DFT results

compound & symmetry & case & functional & remark & electron effective mass [m_e] & experiment \\
\hline
orthorhombic Ga$_{2}$TaSbO$_{8}$ & No. 65 & - & AK13 & - & 0.68 & - \\
monoclinic HfSn$_{2}$S$_{5}$Se & No. 8 & - & r2SCAN+rVV10 & - & 0.90 & - \\
trigonal ordered Ga$_{0.5}$Al$_{0.5}$Te$_{0.375}$Se$_{0.125}$S$_{0.5}$ & No. 156 & - & rev-vdW-DF2 & doubtful & 0.19 & - \\
cubic LiHfCoGe & No. 216 & - & DFT-PBEsol & doubtful & 1.29 & - \\
pyrite-type platinum pernitride & - & +0.5% uniaxial strain along [001] & LAK & - & 0.59 & - \\
trigonal Ca$_{2}$PbBr$_{6}$ & No. 162 & - & r2SCAN+D3(BJ) & - & 1.41 & - \\
urea phase IV (CH$_{4}$N$_{2}$O) & - & at 0.5 GPa & rVV10 & doubtful & 1.08 & - \\
orthorhombic CH$_{4}$N$_{2}$Te & No. 62 & - & PBEsol+D3 & - & 1.30 & - \\
tetragonal Y$_{2}$SeO$_{6}$ & No. 121 & on the lattice of Y2SO6 & revTPSS & - & 0.70 & - \\
monoclinic ordered In$_{0.5}$Al$_{1.5}$S$_{0.5}$Te$_{2.5}$ & No. 8 & - & DFT-HSE06 & - & 0.31 & - \\
rhombohedral Pb$_{3}$CdSnS$_{5}$ & No. 160 & - & AK13 & - & 0.32 & - \\
monoclinic AlBNP & No. 12 & at 10 GPa & mBJ & - & 0.58 & - \\
RbSc2TlSe4 & P-6m2 & - & rMS-RPBEl & - & 0.88 & - \\
monoclinic ordered Ca$_{3}$As$_{1.5}$P$_{0.5}$ & No. 8 & on the lattice of Sr6As3P & DFT-PBEsol & - & 0.16 & - \\
zinc aluminate spinel & No. 227 & +2.4% biaxial strain in the (111) plane & GLLB-SC & - & 0.39 & - \\
orthorhombic C$_{5}$BCl$_{2}$MnO$_{5}$ & No. 43 & at 1 GPa & r2SCAN+D3(BJ) & - & 2.14 & - \\
palmierite-type strontium orthovanadate & - & -0.75% uniaxial strain along [1-100] & DFT-r2SCAN & doubtful & 2.20 & - \\
MgCd2Te3 & Cc & +1% uniaxial strain along [010], other dimensions held & DFT (LDA) & - & 0.09 & - \\
HgMgSeTe & Pmn21 & - & DFT-HSE06 & - & 0.12 & - \\
monoclinic SrCdSCl$_{2}$ & No. 10 & - & rVV10 & - & 0.24 & - \\
tetragonal calcium titanium oxide & No. 87 & on the lattice of PbTiO3 & DFT-r2SCAN & doubtful & 1.54 & - \\
Ca2AlBiO6 & I4/m & - & MS2 & - & 0.38 & - \\
orthorhombic strontium stannate & No. 74 & - & DFT-PBEsol & - & 0.35 & - \\
orthorhombic cadmium(II) fluoride & No. 62 & +3% biaxial strain in the (010) plane & GLLB-SC & - & 0.45 & unstrained CdF2 (Fm-3m): electron mass 0.4 m_e \\
InAl3P2SbAs & Cm & - & DFT-r2SCAN & - & 0.17 & - \\
trigonal Mg$_{2}$BeCd$_{3}$Se$_{6}$ & No. 156 & - & GLLB-SC & - & 0.18 & - \\
triclinic C$_{4}$H$_{6}$Cl$_{10}$Sn$_{4}$ & No. 2 & - & r2SCAN+D3(BJ) & - & 1.28 & - \\
tetragonal Mg$_{2}$AgAlTe$_{4}$ & No. 121 & -1.5% biaxial strain in the (100) plane & BEEF-vdW & - & 0.15 & - \\
tetragonal La$_{5}$AgSe$_{8}$ & No. 82 & - & mBJ & - & 1.22 & - \\
C18H14O2Se2 & P-1 & +1.5% biaxial strain in the (010) plane & HSE06+D3(BJ) & - & 1.27 & - \\
monoclinic ordered MoTe$_{1.75}$Se$_{0.25}$ & No. 8 & -2.4% biaxial strain in the (100) plane & DFT (LDA) & doubtful & 0.47 & - \\
orthorhombic ruthenium tetraphosphide & No. 20 & - & DFT-HSE06 & - & 0.33 & - \\